DFT results

Within DFT (PBEsol), monoclinic AgCuO4Sc2 (C2/m) (at 3 GPa) is found to have a calculated VBM–CBM gap of 2.3 eV.